Calculated properties

Compound, Space group, Theory, Hole mass (harmonic mean over directions) [m_e]
rhombohedral Ga2AlB2As5, "R3m, no. 160", TASK, 0.194